Calculated properties

[DLPNO-CCSD(T)/CBS//B3LYP-D4 plus ωB97M-V/SMD solvation with no outer waters and a literature proton hydration energy] acid-base equilibrium Cd(C2H3O2)(H2O)6⁺ = Cd(C2H3O2)(OH)(H2O)3⁰ + 2 H2O + H⁺ in aqueous medium, ligand, in any protonation state: acetate (remark: the same calculation in ωB97M-V/SMD missed its lab check; the method's mean absolute error on like measurements is 4.4 log units): pKa at 25 °C = 6.7
[r2SCAN] hydroxylated m-HfO2(001) (7.6 bridging OH nm⁻²), recoil ejection of O from the surface, O bonded to 3 Hf atoms of the slab and 2.22 Å lower than the highest atom, initial velocity along the outward normal, 1.06 nm² supercell, T = 0 K (remark: on a coarse k-mesh that may miss the band edges): calculated band gap of the slab (before the kick) = 4.88 eV
[RPBE on r2SCAN+rVV10 geometries] wurtzite Ga0.67Sc0.33N(0001) capacitor with short-circuited Rh(111) electrodes, single-domain film of 8 cation layers, minority cations ordered in zigzag chains, sharp interfaces, fcc Rh electrodes strained to the film lattice (remark: the same calculation in HSE06 missed its lab check): electron barrier (interface that the polarization points away from) = 1.70 eV, electron barrier (interface that the polarization points toward) = 1.98 eV, hole barrier (interface that the polarization points away from) = 1.49 eV, hole barrier (interface that the polarization points toward) = 1.21 eV
[LDA on r2SCAN+rVV10 geometries] a free-standing (101) film of 8 cation layers cut from polar orthorhombic (Pca21) Hf0.5Zr0.5O2, polar axis c, Hf and Zr in alternate planes, with 1 × (Cl⁻ added on the positive face and H⁺ added on the negative face) per 37 Å² cell (remark: not checked against measurements; the bare film is only metastable): energy change from the bare film (per pair of charges put on the faces, taking up HCl, negative if favorable) = -3.592 eV
[r2SCAN+rVV10] Hf2Si2O5N2 with an amorphous structure, reaction Hf-N + HCl → Hf-Cl + H-N of one molecule with one Hf-N bond, one bond picked for low TS energy, r = 2.12 Å, attacked Hf coordination: 3 O + 2 N, leaving N coordination: 1 Si + 2 Hf (99°, 135° to the bond) (remark: a learned potential made the glass; the attacked bond doesn't fully break): zero-point correction to the transition-state energy (relative to the free gas and the empty glass) = 0.00 eV, zero-point correction to the reaction energy (from the free gas and the empty glass) = 0.15 eV
[HSE06 ΔSCF] amorphous In3GaZn2O8 with an amorphous Al2O3 overlayer, Ga atom (bonded to 4 O at 1.83 to 1.87 Å; 2.6 Å from the defect's centre; 6.1 Å into the amorphous In3GaZn2O8 from the interface) at an O vacancy (charge 0; 6.8 Å into the amorphous In3GaZn2O8 from the interface) in a stack (remark: atoms' shifts narrowly missed their lab check; one small model of the interface; includes a wider rearrangement of the stack; atoms move off their sites): core-level Ga 2p binding-energy shift (relative to the mean line inside the amorphous In3GaZn2O8 without the defect) = -0.43 eV
[LDA] perovskite BaTiO3:Bi,Sc (1 Bi_Ba + 1 Sc_Ti per 8 f.u.), constant-strain, single-domain values at 0 K for one stress-free quasirandom R3m structure, pseudocubic axes ordered a ≤ b ≤ c (remark: the same calculation in r2SCAN+rVV10 missed its lab check; the cell is polar, so this may be a frozen ferroelectric's response): mean static permittivity = 64.7, static permittivity along a = 64.7, static permittivity along b = 64.7, static permittivity along c = 64.7
[LAK on r2SCAN geometries] amorphous In-Ga-Zn oxide (In:Ga:Zn = 1:1:2), O atom (bonded to 1 Ga and 2 Zn; to 1 In, 1 Ga and 2 Zn without the defect; 2.75 Å from the defect) at an O vacancy (charge +2; the missing O was bonded to 1 In and 2 Zn; nearest metals Zn at 2.0 Å, Zn at 2.4 Å, In at 2.7 Å, Ga at 3.1 Å and Ga at 3.5 Å) (remark: such values missed their lab check; a learned potential made the glass): quadrupole coupling C_Q of ¹⁷O = 3.07 MHz
[RPBE//r2SCAN+rVV10] hydroxylated α-Al2O3(0001), with 15.3 bridging OH per nm², reaction O-AlEt2* + OH → O-AlEt(OH)* + Et (ligand's substitution by a radical; following O-H* + AlEt3 → O-AlEt2* + C2H6; the grafted Al is bonded to one O and one OH of the surface), 1.37 nm² cell (remark: not checked against measurements; an electron probably moves on adsorption; the surface has already gained unpaired spins): adsorption energy before reaction (negative if bound) = -1.81 eV
[r2SCAN+rVV10] ZnF2(110) plus one ZnF2 unit, ligand transfer F* + BCl3 → Cl* + BFCl2, which hands Cl to the added Zn atom (originally bonded to 5 F), A = 1.65 nm² per surface cell (remark: the product has a lower form): zero-point correction to the reaction energy (from the separated reactants to the separated products) = 0.01 eV
[PBEsol on HSE06 geometries] amorphous SiO2 with an amorphous Al2O3 overlayer, O vacancy with added 2 H (charge +4; 1.4 Å into the amorphous Al2O3 from the interface; nearest its centre are O at 1.8 Å, H at 2.2 Å and O at 2.2 Å) in a stack (remark: atoms' shifts narrowly missed their lab check; one small model of the interface; includes a wider rearrangement of the stack; an unsure alignment; the passivant doesn't stay bonded at the defect): initial-state O 1s binding-energy shift caused by the defect (one atom 1.8 Å from the defect's centre) = 1.05 eV, initial-state O 1s binding-energy shift caused by the defect (one atom 2.2 Å from the defect's centre) = 1.63 eV, initial-state Al 2p binding-energy shift caused by the defect (one atom 2.3 Å from the defect's centre) = 1.86 eV, initial-state O 1s binding-energy shift caused by the defect (one atom 2.6 Å from the defect's centre) = 3.16 eV, initial-state Al 2p binding-energy shift caused by the defect (one atom 3.4 Å from the defect's centre) = 2.43 eV, initial-state O 1s binding-energy shift caused by the defect (one atom 3.5 Å from the defect's centre) = 1.92 eV
[optB88-vdW//rev-vdW-DF2] CH3CH2CH2CH adsorbed on the Rh(100) surface (remark: the same calculation in rev-vdW-DF2 missed its lab check): formation energy (against CH4(g) and H2(g)) = 2.17 eV
[HSE06] normal spinel MgAl2O4, Cd-on-Al substitution (remark: a lower state may be missing; the host's gap may be too narrow; not checked against measurements): transition level above valence band (+1/0) = 1.01 eV, transition level below conduction band (+1/0) = 6.17 eV, transition level above valence band (0/-1) = 1.58 eV, transition level below conduction band (0/-1) = 5.60 eV
[RPBE] a 3-atom In cluster on bare WC(0001), ending in W, lowest form found, unreacted with the surface (remark: the same calculation in r2SCAN+rVV10 missed its lab check): binding energy per atom against isolated adatoms (positive if bound) = 0.22 eV, energy to detach one atom as an isolated adatom = 0.45 eV, binding energy per atom against free atoms (positive if bound) = 2.52 eV
[RPBE//r2SCAN+rVV10] α-cristobalite SiO2(101) with 4.9 single silanols per nm², reaction O-W(NtBu)2(NMe2)* + H2S → O-W(NtBu)2(SH)* + HNMe2 (co-reactant's ligand exchange; following O-H* + W(NtBu)2(NMe2)2 → O-W(NtBu)2(NMe2)* + HNMe2; the grafted W is bonded to one O of the surface), 1.63 nm² cell (remark: not checked against measurements): adsorption energy before reaction (negative if bound) = -0.06 eV, reaction energy (from the separated reactants to the separated products) = -0.28 eV, reaction energy (from the separated reactants to the adsorbed products, before desorption) = 0.18 eV, desorption energy of the gaseous product = -0.46 eV
[binary-encounter-Bethe (BEB) theory on Hartree-Fock orbitals with an ωB97M-V threshold] gaseous Mg(tBu)2, name: bis(tert-butyl)magnesium (remark: not checked against measurements): total electron-impact ionization cross section at 50 eV = 24.2 Å², total electron-impact ionization cross section at 70 eV = 25.2 Å², total electron-impact ionization cross section at 100 eV = 24.2 Å², total electron-impact ionization cross section at 200 eV = 18.8 Å², total electron-impact ionization cross section at 500 eV = 10.8 Å², total electron-impact ionization cross section at 1000 eV = 6.52 Å²
[PBEsol at r2SCAN's lattice] zinc-blende GaAs in No. 216, complex formed by a Si-on-As substitution and a vacancy on the As sublattice, q = +2, point group Cs: mean distance from Si to 4 Ga neighbours (for the defect's Si, 64-site cell, one k-point) = 2.366 Å
[HSE06] rutile TiO2 in P42/mnm, Ru on Ti's site, charge +1, spin 3/2, about D2h symmetry, nucleus: O with 3 Ti at 1.94 to 1.99 Å, 4.57 Å from the atom with the most spin, mean of 8 alike: principal ¹⁷O hyperfine value (smallest in size) = 0.10 MHz, principal ¹⁷O hyperfine value (middle in size) = 0.17 MHz, principal ¹⁷O hyperfine value (largest in size) = -0.60 MHz, core-polarization part of the isotropic ¹⁷O hyperfine coupling = 0.14 MHz
[r2SCAN] amorphous InGaZnO_x (In/Ga/Zn molar ratio 5/1/3), O atom (bonded to 4 In; 3.85 Å from the defect) at interstitial H (charge +1; as a hydroxyl; nearest metals In at 2.5 Å, In at 2.6 Å, Zn at 2.6 Å, In at 2.7 Å and Zn at 2.7 Å) (remark: not checked against measurements; a learned potential made the glass; without the cell's charged background, about 0.2 eV higher per unit of positive charge; with the core hole its sign may differ): initial-state O 1s binding-energy shift (relative to its element's mean in the defect-free film) = 0.31 eV, initial-state O 1s binding-energy shift (relative to the same atom without the defect) = 0.17 eV
[PBEsol] NiAl in No. 221, zirconium atoms randomly occupying aluminum lattice sites, 24% of Al sites, equivalent to 11.8 per 100 total lattice sites: typical distance from Zr to the nearest Zr = 3.06 Å, typical distance from Zr to the nearest Al = 2.91 Å, typical distance from Zr to the nearest Ni = 2.57 Å, typical distance from Al to the nearest Al = 2.82 Å, typical distance from Al to the nearest Ni = 2.45 Å, typical distance from Ni to the nearest Ni = 2.76 Å
[rev-vdW-DF2] step in which adsorbed Hf(NH)I2 and adsorbed H react to give adsorbed Hf(NH)I and adsorbed HI on Hf/N-terminated HfN(100) (remark: this method missed its lab check; a lower minimum lies just before the saddle; the saddle is mainly another motion than the bond's breaking; a reactant or product has no intact minimum): activation barrier from the separately adsorbed reactants = 2.92 eV
[r2SCAN] Ga2O3 in No. 12, β-Ga2O3 structure, b < c < a, β = 104°, uniaxial strain perpendicular to (010), in-plane lattice parameters fixed (remark: past the first instability in r2SCAN): volume change (at 27% tensile strain) = 27.0 %
[ωB97M-V//ωB97X-D3(BJ)] gas-phase dissociation Hf(CF3)(NMe2)3⁻ → Hf(CF3)(NMe2)2⁻ + NMe2 (remark: not checked against measurements; the ion is at best metastable; a dipole-bound anion wouldn't show in this basis): dissociation energy at 0 K = 3.68 eV
[r2SCAN] rutile SnO2, Be_i migration, path: the lowest for long-range travel along one line, charge +2 (remark: not checked against measurements): lowest principal value of the saddle's elastic dipole less the ground state's orientation average (positive if it expands the crystal) = -2.7 eV, middle principal value of the saddle's elastic dipole less the ground state's orientation average (positive if it expands the crystal) = -0.1 eV, highest principal value of the saddle's elastic dipole less the ground state's orientation average (positive if it expands the crystal) = 2.9 eV